DFT results

The reaction AlMe* → Al* + Me* (further dissociation; following AlMe3 → AlMe2* + Me* and then AlMe2* → AlMe* + Me*; the grafted Al is bonded to four W of the surface) on bare W(110) surface (1.13 nm² cell) was studied in r2SCAN+rVV10 (remark: not checked against measurements), where its activation barrier equals 0.72 eV and its reverse barrier equals 0.08 eV.
Within r2SCAN+rVV10, a short-circuited Ir(111)/wurtzite Al₀.₆₇Sc₀.₃₃N(0001)/Ir(111) capacitor (8 cation planes thick, ordered alloy with zigzag chains of the rarer cation, fcc Ir strained to fit the film, abrupt single-domain model, polarized from bottom to top, with one N moved from the film's outermost layer into the electrode at the bottom interface, one per 55 Å², neutral cell) (remark: not checked against measurements) is found to have an energy to move that N into the electrode of 2.77 eV, a number of electrons that the defect gives the bottom electrode's own atoms (Bader) of 0.73, a number of electrons that the defect gives the top electrode's own atoms (Bader) of 0.01, a Bader charge of the moved N of -0.84 e and a depth of the moved N past the electrode's first metal plane of 1.61 Å.
Within optB88-vdW//rev-vdW-DF2, the reaction AlCl3* → AlCl2* + Cl* on Al-terminated θ-CuAl2(001) precovered with 3.8 (Cp) per nm² (1.83 nm² cell) (remark: the same calculation in rev-vdW-DF2 missed its lab check on clean surfaces' barriers; the surface itself rearranges; the layer rearranges into a higher form than its reference, and a lower one may exist; the search may have missed a lower arrangement of the layer; only an estimate, as no saddle converged; it binds differently on the clean surface; the clean surface's cell may differ in width) is found to have an energy of the transition state less that on the clean surface, both relative to the gas of 1.72 eV.
a Ge DB backed by three Ge atoms near the Ge(110)/GeO₂ interface (0.7 Å into the Ge from interface 2) was studied in HSE06 (remark: one site in one model; this method missed its lab check), where its isotropic Ge-73 hyperfine coupling of the atom with the most spin (charge state 0) equals -180.1 MHz.
Within RPBE//r2SCAN+rVV10, the etch step CCl4(g) → CCl3 (on 1 Sr) + Cl (on 2 Sr), where the CCl3 is held only through its Cl, with no bond from its C to the surface (CCl4 breaking its C-Cl bond) on (001)-oriented tetragonal SrTiO₃ with a clean SrO-terminated surface (1.21 nm² cell) (remark: not checked against measurements) is found to have an adsorption energy before reaction (negative if bound) of 0.03 eV and an energy of the same dissociation (from the separated reactants to its lowest product found, which may be bonded otherwise than in the equation) of 0.63 eV.
Within r2SCAN, amorphous TaN with one added La atom (relaxed from the largest voids, mean over sites) (remark: not checked against measurements; a learned potential made the glass; an estimate, as the glass settled further at some sites) is found to have a solution energy (against bulk La) of -0.17 eV.
One N2 molecule in a-LaAlO₃ (at one cell's lowest site, centred 1.9 Å from the nearest atom of the undisturbed glass, closest contact N to O 2.63 Å) was studied in PBE0-D3(BJ) on r2SCAN+rVV10 geometries (remark: not checked against measurements; a learned potential made the glass; bonds of the glass change), where its solution energy (from the free gas, negative if bound) equals 0.61 eV.
an extra F atom in amorphous W2C (in one cell, at the most stable site, with nearby atoms W 2.22, W 2.22, W 2.31, W 2.49 Å away, without zero-point energy) was studied in PBEsol on rescaled r2SCAN geometries (remark: not checked against measurements; the glass itself settled at a site, which makes this unsure; a most stable site has a host atom moved to another place, and a lower one may have been missed; the search's rougher settings may have chosen the wrong site or path; a learned potential made the glass), where its solution energy at the most stable site (per atom, from F2 gas) equals -2.04 eV.
The etch step (*CH2)SiF(CH3)2 + HCl(g) → *CH3 + SiClF(CH3)2(g) (HCl breaking the last Si-C back bond) on hydroxylated α-cristobalite SiO₂(101) (4.9 OH/nm², single silanols) (1.63 nm² cell) was studied in RPBE//r2SCAN+rVV10 (remark: r2SCAN+rVV10 missed its lab check on barriers), where its activation barrier (from the adsorbed state) equals 1.82 eV, its transition-state energy (relative to the separated reactants) equals 1.74 eV and its reverse barrier (from the adsorbed products) equals 2.64 eV.
In on Ga's site next to Mg on Ga's site in beta-Ga2O3 (C2/m) (charge +1, spin 1, on the Ga site with 6 O at a mean 2.00 Å and the Ga site with 6 O at a mean 2.00 Å, about C1 symmetry, nucleus: O with 2 Ga at 1.92 to 2.12 Å and 1 Mg at 2.15 Å, with the most spin) was studied in HSE06, where its net p spin on the atom (in its PAW sphere) equals 0.701 electrons.
An O atom (neighbours Ga at 1.83 Å (which has 5 O), Ga at 1.88 Å (5 O), Zn at 1.91 Å (4 O)) in amorphous Ga-Zn oxide (Ga:Zn = 2:1) (defect-free, quenched sample 7, 1 eV broadening, energy scale calibrated to ZnO's measured peak) was studied in r2SCAN with half a core hole (remark: such values missed their lab check; a learned potential made the glass), where its onset of the O K-edge absorption (where the cross-section reaches 0.25 Mb) equals 532.77 eV, its centroid of the O K-edge absorption (over 528 to 548 eV) equals 539.54 eV, its peak energy of the O K-edge absorption (1st of 2 peaks) equals 535.4 eV and its peak energy of the O K-edge absorption (2nd of 2 peaks) equals 545.9 eV.
Within PBE0-D3(BJ) on r2SCAN+rVV10 geometries, one CO2 molecule in B-doped silica glass with B/Si = 4/15 (simulated as Si₃₀B₈O₇₂) (at one cell's lowest site, centred 2.85 Å from the nearest atom of the undisturbed glass, closest contact C to O 2.86 Å) (remark: not checked against measurements; the glass is a bond-switching model) is found to have a solution energy (from the free gas, negative if bound) of -0.39 eV.
The reaction Mg-O + NH3 → Mg-NH2 + H-O of one molecule with one Mg-O bond in a-MgSiO₃ (at one 2.09 Å bond picked as typical, with the attacked Mg bonded to 5 O, and the leaving O to 1 Si and 3 Mg at angles of 91°, 95° and 104° to the bond) was studied in r2SCAN+rVV10 (remark: a learned potential made the glass; other bonds change too), where its zero-point correction to the energy of the molecule beside the bond before it reacts (relative to the free gas and the empty glass) equals 0.17 eV and its zero-point correction to the reaction energy (from the free gas and the empty glass) equals 0.12 eV.
Within r2SCAN+rVV10, one H2O molecule in a-CaMgSi₂O₆ (at one cell's lowest site, centred 0.99 Å from the nearest atom of the undisturbed glass, closest contact H to O 1.41 Å, at rest) (remark: a learned potential made the glass; bonds of the glass change; for the intact gas, which may also react with the glass) is found to have a harmonic wavenumber of the guest with the glass held still (7th highest mode) of 410 cm-1, a harmonic wavenumber of the guest with the glass held still (8th highest mode) of 300 cm-1 and a harmonic wavenumber of the guest with the glass held still (9th highest mode) of 250 cm-1.
Within HSE06 on r2SCAN geometries, an In atom (bonded to 5 O; 3.77 Å from the defect) at an O vacancy holding one H (charge -1; as H on metal; the missing O was bonded to 4 Zn; nearest metals Zn at 1.8 Å, Zn at 1.8 Å, Zn at 2.0 Å, Zn at 2.1 Å and Zn at 2.9 Å) in amorphous In-Zn oxide (In:Zn = 1:2) (remark: such values missed their lab check, which had only other elements; a learned potential made the glass; it may ionize in a larger cell; metals trap two of the electrons, and in HSE06 such forms are almost never as stable as charge +1) is found to have a quadrupole coupling C_Q of ¹¹⁵In of 202 MHz.
Sn-O bond breaking by HF(aq) plus H₃O⁺(aq) in SnO₂ modeled as a Sn(OH)₃-OSn(OH)₃ cluster (3 further explicit waters, etchant at 1 mol/L, its parts already together, an alternative to the lowest path found, a path on which the metal first binds the new group) was studied in PBE0-D3(BJ)/SMD//B3LYP-D4 (remark: this method missed its lab check; the metal has fewer neighbors than in many solids, so may react far more easily than its film; the metal may hold too few waters; ωB97M-V's barriers on metals are below measured ones; forms with a further bridge, which can be much lower, were left out), where its Gibbs energy barrier at 25 °C (largest rise from the reactants or any minimum reached first) equals 41.4 kJ/mol.
the HfNBr₃* + H* → HfNBr₂* + HBr* step on the (100) surface of HfN with mixed Hf/N termination was studied in r2SCAN+rVV10//rev-vdW-DF2 (remark: the same calculation in rev-vdW-DF2 missed its lab check; freeing the products takes more than this barrier; a much lower path may exist; the path's real top is probably higher; only an estimate, as no saddle converged; a reactant or product has no intact minimum), where its activation barrier from the separately adsorbed reactants equals 3.13 eV.
AlH(CH3)2 adsorbed on Al-terminated RuAl(100) precovered with 2.5 acac per nm² (1.61 nm² cell, acac: acetylacetonate) was studied in RPBE//rev-vdW-DF2 (remark: the same calculation in rev-vdW-DF2 missed its lab check on clean surfaces; the clean surface's cell may differ in width), where its change in adsorption energy from the clean surface (positive if weaker) equals 0.80 eV.
Y-doped polar orthorhombic Hf₀.₇₅Zr₀.₂₅O₂ (Pca2₁) with Y on 12.5% of cation sites and charge-compensating vacancies on 3.12% of O sites (stress-free, one quasi-random Hf21Zr7Y4O62 cell) was studied in r2SCAN+rVV10, where its volume per cation site equals 34.03 Å³ and its mean polar displacement of the anions from their fluorite sites equals 0.239 Å.
Within r2SCAN on r2SCAN+rVV10 geometries, one NO molecule in a-As₂Se₃ (at one cell's bottleneck, centred 1.89 Å from the nearest atom of the undisturbed glass, closest contact N to As 2.17 Å) (remark: not checked against measurements; a learned potential made the glass; the search can miss sites where the gas takes an electron or reacts; what the saddle joins is unconfirmed; the gas is partly an ion, which semilocal DFT favours) is found to have a barrier to permeation (highest point of the easiest path through the glass, relative to the free gas) of 0.76 eV and a barrier to diffusion (highest point of the easiest path through the glass, relative to the lowest site) of 0.86 eV.
Within HSE06, Ga on Si's site near the interface of Si3N4 on the polar faces of Al0.25Ga0.75N (4.0 Å into the amorphous Si3N4 from interface 1, the metal face, (0001), of Al0.25Ga0.75N against Si3N4, at a site bonded to 4 N) (remark: one site in one model; its rebonding leaves an atom further out short of a bond; involves a charge at which the stack's own anions bond to each other; this method missed its lab check) is found to have an effective correlation energy U (charge 0) of -0.01 eV.
the fifth transition state in the aqueous cleavage of the Si-N bond of SiF3-NHSiH3 (a cluster model of silicon nitride) by HF2⁻ with NH4⁺ (3 further explicit waters, etchant at 1 mol/L, its parts already together, associative path; at this point: Si-N breaks) was studied in ωB97M-V/SMD//B3LYP-D4, where its Si-N Wiberg bond order (bond to the leaving group) equals 0.04, its intrinsic atomic orbital charge on the central Si equals 2.04 e and its intrinsic atomic orbital charge on the leaving N equals -1.01 e.
The reaction 1/2 I2(g) → I(surface) on I-covered (11.5 per nm²) rearranged C54-TiSi₂(001), starting from the bare surface (1.57 nm² cell) was studied in RPBE//r2SCAN+rVV10 (remark: not checked against measurements; a rebuilt layer, which a real surface needn't reach), where its mean reaction energy (from zero up to this coverage) equals -0.73 eV and its mean reaction energy (from 7.7 per nm² up to this coverage) equals -0.23 eV.
Within PBEsol ΔSCF on r2SCAN+rVV10 geometries, a Si atom (bonded to 4 C) of intact adsorbed SiMe4 on pristine (001) facet of m-HfO₂ (coverage 0.95 per nm²) (remark: not checked against measurements; the surface is metastable, as it has a lower form) is found to have a core-level Si 2p3/2 binding-energy shift (relative to Si bonded to 4 C in gaseous SiMe4) of -0.02 eV.